O-decorated interface (7 O/nm²) between two C40 VSi₂(0001) crystals, bottom-up layer sequence, 0° between close-packed rows by RPBE (remark: the same calculation in r2SCAN missed its lab check; an idealized interface; the parted faces rebuild; a lower structure may exist) => work of separation (at the weakest cut) 1.35 J/m²
hcp-Zr symmetric tilt GB, GB plane (10-16), tilt axis [1-210] by RPBE (remark: not checked against measurements) => work of separation 2.53 J/m²
face-centred cubic Ir(111) / H / face-centred cubic Ir(111) stack with H at 3.5 × 10¹⁴ cm⁻², lower layer first, close-packed directions parallel, aligned electrodes by RPBE (remark: the same calculation in r2SCAN missed its lab check; an idealized interface) => work of separation (at the weakest cut) 3.69 J/m²